First-principles data

[rVV10] C7H10O5 (space group P21, monoclinic), under an applied pressure of 1.5 GPa: calculated smallest direct gap = 4.271 eV
[DFT-PBEsol] Cd2SeTe (space group P-4m2, tetragonal): calculated band gap = 0.40 eV
[r²SCAN+D3(BJ)] NbW3S7Se (space group P3m1, trigonal), biaxial ε∥ = +0.75%, (0001) plane: volume = 18.8 Å³ per atom
[DFT-PBEsol] Na2TiN2 (space group P-3m1, trigonal): volume = 14.7 Å³ per atom
[DFT-PBEsol] SrZrTeO6 (space group P312, trigonal), under an applied pressure of 6 GPa (remark: doubtful): hole mass (harmonic mean over directions) = 6.399 m_e
[MVS] HfVSe3Te (space group Pm), spins ferromagnetic: density of states within about 0.4 eV of the Fermi level = 0.478 states/eV per atom, spin polarisation near the Fermi level = 75.00 %, largest spin moment on one atom = 1.467 μB
[r²SCAN+SOC] MgIn2SeSTe2 (space group Pc, monoclinic): calculated band gap = 1.30 eV
[mBJ] HgZn3S2Se2 (space group R3m, rhombohedral), biaxial ε∥ = +1%, (0001) plane: calculated smallest direct gap = 1.380 eV
[rVV10] Zr5Se6Te4 (space group P-3m1, trigonal): density of states within about 0.4 eV of the Fermi level = 0.298 states/eV per atom, shear modulus (Hill average) = 20.05 GPa, Young's modulus (Hill average) = 49.79 GPa, elastic constant C11 = 85.74 GPa, elastic constant C12 = 19.67 GPa, elastic constant C13 = 13.02 GPa
[DFT-HSE06] NiPtCuAl3 (space group Pmm2, orthorhombic), under an applied pressure of 5 GPa: calculated band gap = 0.00 eV
[DFT-PBEsol] LaNiSb (space group P63/mmc, hexagonal): volume = 22.9 Å³ per atom
[DFT-PBEsol] ZnAlInS2Te2 (space group C2): formation energy = -0.56 eV per atom
[PET-OMat-S (machine-learned potential)] Pb2Hg2Se3Te (space group P3m1, trigonal): lowest optical phonon at the zone centre (negative if imaginary) = 15.77 cm⁻¹
[DFT-PBEsol] K4LiCuAsSb (space group Cm, monoclinic): formation energy = -0.39 eV per atom
[DFT-r2SCAN] perovskite yttrium chromite, under uniaxial strain of +0.8% in the [100] direction (remark: not the ground state): volume = 11.0 Å³ per atom
[DFT-PBEsol] Ba3CdO4 (space group Amm2): median energy of the optical transitions = 6.169 eV